DFT results

amorphous oxide of In and Zn in the atomic ratio 1:2, O atom (bonded to 4 Zn; 2.72 Å from the defect) at an O vacancy with one H 2.9 Å away (charge -1; as H on metal; the missing O was bonded to 4 Zn; the metals nearest to the vacant site are Zn at 1.5 Å, Zn at 1.6 Å, Zn at 1.8 Å, Zn at 2.3 Å and Zn at 3.2 Å)
functional: HSE06 on r²SCAN geometries
remark: such values missed their lab check; a learned potential made the glass; it may ionize in a larger cell; metals trap two of the electrons, and in HSE06 such forms are almost never as stable as charge +1
¹⁷O NMR quadrupolar coupling parameter C_Q: -2.45 MHz

amorphous oxide of In and Ga in the atomic ratio 3:1, O atom (bonded to 2 In and 1 Ga; 2.87 Å from the defect) at an O vacancy holding two H (charge +2; as one H on metal and a hydroxyl; the missing O was bonded to 3 In and 1 Ga; nearest metals Ga at 2.0 Å, In at 2.1 Å, In at 2.2 Å, In at 2.4 Å and In at 3.6 Å)
functional: LAK on r²SCAN geometries
remark: such values missed their lab check; a learned potential made the glass
¹⁷O NMR quadrupolar coupling parameter C_Q: 5.87 MHz

amorphous In-Ga-Zn-O (In:Ga:Zn = 3:1:1), O atom (bonded to 3 In and 1 Zn at 1.94 to 2.33 Å), no defects, quench #8
functional: HSE06 on r²SCAN geometries
remark: such values missed their lab check; a learned potential made the glass
¹⁷O NMR quadrupolar coupling parameter C_Q: 3.86 MHz

amorphous In-Zn oxide (In:Zn = 1:3), O atom (bonded to 2 In and 2 Zn; 3.30 Å from the defect) at interstitial H (charge -1; as H on metal; nearest metals Zn at 1.7 Å, Zn at 1.8 Å, Zn at 2.4 Å, Zn at 3.0 Å and Zn at 3.3 Å)
functional: LAK on r²SCAN geometries
remark: such values missed their lab check; a learned potential made the glass; it may ionize in a larger cell; usually not the lowest form at this charge
¹⁷O NMR quadrupolar coupling parameter C_Q: 2.02 MHz

amorphous oxide of In and Zn in the atomic ratio 5:1, O atom (bonded to 4 In; 3.68 Å from the defect) at an O vacancy holding one H (charge -1; as H on metal; the missing O was bonded to 3 In; nearest metals In at 1.8 Å, In at 2.1 Å, In at 2.4 Å, In at 3.4 Å and In at 3.6 Å)
functional: HSE06 on r²SCAN geometries
remark: such values missed their lab check; a learned potential made the glass; it may ionize in a larger cell; metals trap two of the electrons, and in HSE06 such forms are almost never as stable as charge +1
¹⁷O NMR quadrupolar coupling parameter C_Q: 1.48 MHz

amorphous In-Ga-Zn-O (In:Ga:Zn = 2:1:2), O atom (bonded to 2 In and 2 Zn; 3.04 Å from the defect) at an O vacancy holding one H (charge -1; as H on metal; the missing O was bonded to 1 In, 1 Ga and 1 Zn; nearest metals Ga at 1.5 Å, Zn at 1.9 Å, In at 2.0 Å, Zn at 3.4 Å and Zn at 3.7 Å)
functional: r2SCAN
remark: such values missed their lab check; a learned potential made the glass; it may ionize in a larger cell; metals trap two of the electrons, and in HSE06 such forms are almost never as stable as charge +1; the sign means little, as η is near 1
¹⁷O NMR quadrupolar coupling parameter C_Q: 2.04 MHz
η (EFG): 0.95

amorphous oxide of In and Ga in the atomic ratio 2:1, O atom (bonded to 3 In and 1 Ga; 2.76 Å from the defect) at an O vacancy (charge 0; the missing O was bonded to 3 In; nearest metals In at 1.6 Å, In at 1.9 Å, In at 2.3 Å, In at 3.3 Å and In at 3.5 Å)
functional: HSE06 on r²SCAN geometries
remark: such values missed their lab check; a learned potential made the glass
¹⁷O NMR quadrupolar coupling parameter C_Q: -2.53 MHz

amorphous In-Ga-Zn-O (In:Ga:Zn = 1:1:2), O atom (bonded to 1 In, 1 Ga and 2 Zn; 3.07 Å from the defect) at an O vacancy holding two H (charge +2; as one H on metal and a hydroxyl; the missing O was bonded to 2 In and 2 Zn; nearest metals Zn at 1.9 Å, In at 2.2 Å, In at 2.5 Å, Zn at 2.6 Å and Ga at 3.3 Å)
functional: r2SCAN
remark: such values missed their lab check; a learned potential made the glass
¹⁷O NMR quadrupolar coupling parameter C_Q: -2.03 MHz
η (EFG): 0.63

amorphous In-Ga-Zn-O (In:Ga:Zn = 3:1:2), O atom (bonded to 1 In, 2 Ga and 1 Zn; 2.83 Å from the defect) at interstitial H (charge +1; as a hydroxyl; nearest metals Zn at 2.5 Å, In at 2.5 Å, In at 2.8 Å, In at 2.9 Å and Ga at 2.9 Å)
functional: r2SCAN
remark: such values missed their lab check; a learned potential made the glass
¹⁷O NMR quadrupolar coupling parameter C_Q: 3.18 MHz
η (EFG): 0.87

amorphous oxide of In and Ga in the atomic ratio 1:2, O atom (bonded to 1 In and 2 Ga; 2.90 Å from the defect) at an O vacancy holding one H (charge -1; as H on metal; the missing O was bonded to 1 In and 2 Ga; nearest metals Ga at 1.8 Å, In at 2.1 Å, Ga at 2.4 Å, In at 3.0 Å and Ga at 3.6 Å)
functional: HSE06 on r²SCAN geometries
remark: such values missed their lab check; a learned potential made the glass; it may ionize in a larger cell; metals trap two of the electrons, and in HSE06 such forms are almost never as stable as charge +1
¹⁷O NMR quadrupolar coupling parameter C_Q: 5.61 MHz

amorphous oxide of Ga and Zn in the atomic ratio 1:2, O atom (bonded to 2 Ga and 2 Zn at 1.86 to 2.40 Å), no defects, quench #3
functional: r2SCAN
remark: such values missed their lab check; a learned potential made the glass
¹⁷O NMR quadrupolar coupling parameter C_Q: 3.42 MHz
η (EFG): 0.41

amorphous In-Ga-Zn-O (In:Ga:Zn = 1:3:6), O atom (bonded to 1 Ga and 2 Zn; 3.12 Å from the defect) at an O vacancy with one H 4.2 Å away (charge -1; as H on metal; the missing O was bonded to 1 Ga and 3 Zn; the metals nearest to the vacant site are Zn at 1.4 Å, Zn at 1.4 Å, Zn at 1.6 Å, Zn at 3.4 Å and Zn at 3.4 Å)
functional: r2SCAN
remark: such values missed their lab check; a learned potential made the glass; metals trap two of the electrons, and in HSE06 such forms are almost never as stable as charge +1
¹⁷O NMR quadrupolar coupling parameter C_Q: 4.84 MHz
η (EFG): 0.47

amorphous In-Ga-Zn-O (In:Ga:Zn = 2:1:3), O atom (bonded to 1 In and 2 Zn; 2.97 Å from the defect) at interstitial H (charge +1; as a hydroxyl; nearest metals Zn at 2.4 Å, In at 2.7 Å, In at 2.7 Å, Zn at 2.9 Å and Zn at 3.0 Å)
functional: HSE06 on r²SCAN geometries
remark: such values missed their lab check; a learned potential made the glass
¹⁷O NMR quadrupolar coupling parameter C_Q: 5.17 MHz

amorphous oxide of Ga and Zn in the atomic ratio 2:1, O atom (bonded to 1 Ga and 2 Zn; 3.89 Å from the defect) at an O vacancy with two H 3.4 and 5.8 Å away (charge +2; as one H on metal and a hydroxyl; the missing O was bonded to 2 Ga and 1 Zn; the metals nearest to the vacant site are Ga at 1.7 Å, Ga at 2.0 Å, Zn at 2.2 Å, Ga at 3.3 Å and Zn at 3.4 Å)
functional: r2SCAN
remark: such values missed their lab check; a learned potential made the glass; includes a lasting rearrangement of the glass
¹⁷O NMR quadrupolar coupling parameter C_Q: 5.43 MHz
η (EFG): 0.24

amorphous In-Ga-Zn-O (In:Ga:Zn = 3:2:1), O atom (bonded to 1 In and 2 Ga; 2.62 Å from the defect) at an O vacancy holding two H (charge 0; as two H on metals; the missing O was bonded to 1 In, 1 Ga and 1 Zn; nearest metals Ga at 1.8 Å, Zn at 1.9 Å, In at 2.2 Å, Ga at 3.2 Å and Ga at 3.5 Å)
functional: LAK on r²SCAN geometries
remark: such values missed their lab check; a learned potential made the glass
¹⁷O NMR quadrupolar coupling parameter C_Q: 5.43 MHz

amorphous In-Ga oxide (In:Ga = 1:5), O atom (neighbours Ga at 1.87 Å (which has 5 O), Ga at 1.97 Å (4 O), In at 2.03 Å (6 O); 3.56 Å from the defect) at an O vacancy (charge 0; the missing O was bonded to 4 Ga; nearest metals Ga at 1.9 Å, Ga at 1.9 Å, Ga at 2.4 Å, Ga at 2.8 Å and Ga at 3.1 Å)
functional: HSE06 on r²SCAN geometries
remark: such values missed their lab check; a learned potential made the glass; includes a lasting rearrangement of the glass
¹⁷O NMR quadrupolar coupling parameter C_Q: 4.89 MHz
η (EFG): 0.54